DFT results

We ran PBE with spin-orbit coupling on PbIn2Te4 (space group I-4) and found that its valence-band-edge spin splitting Δ_v (PBE) is 67 meV, its spin-splitting energy at the bottom of the conduction band at the PBE level is 74 meV and its valley splitting at the valence band maximum calculated with PBE is 67 meV.
We ran PBE with spin-orbit coupling on IrSbSe (space group No. 31) and found that its valence-band-edge spin splitting Δ_v (PBE) is 85 meV, its spin-splitting energy at the bottom of the conduction band at the PBE level is 0.000 meV, its PBE Rashba coefficient α_R at the CBM is 0.04 eV Å and its valley splitting at the valence band maximum calculated with PBE is 0.000 meV.